When orthorhombic MnFe2CoNi8 (Pmm2, No. 25) ([010] axis strained uniaxially by +2.4%) is calculated with GGA-PBE, the a-axis length is 3.509 Å, the b-axis lattice constant is 3.658 Å, the lattice parameter c is 10.56 Å, the ρ is 8.516 g/cm^3, the average nearest-neighbor distance ⟨dNN⟩ is 2.471 Å and the shortest bond length from Co to its first coordination sphere is 2.430 Å.